N12 predicts that In_{P} (q = 0) (site 5 of 5) in In2Al3P5 (No. 8) (pure-element reservoirs, 30-atom supercell) (remark: doubtful: it includes the strain energy of another functional's geometry) has a formation energy E_f of 4.09 eV. PBEsol gives Mn_{Cu} in copper iron tin sulfide (No. 121) (1/8 substitution) (remark: not the ground state; doubtful: the moment doesn't fit the electron count, so bands are partly filled on this k-mesh) a near-Fermi-level density of states (DOS, window half-width ≈ 0.4 eV) of 0.449 states/eV per atom, a DOS spin polarization near EF of -46.40 %, a total spin magnetic moment of the cell of 19.1 μ_B and a max. atomic spin moment ms of 4.003 μ_B. PBEsol predicts that Hf5CoZn4 (110) (No. 123) (9.1 Å thick film) has a surface energy σ of 1.95 J/m^2. LDA gives the (100) surface of SrCo2PAs (I4mm) (7.6 Å film) (remark: doubtful: it includes the strain energy of another functional's geometry) a surface energy σ of 1.33 J/m^2.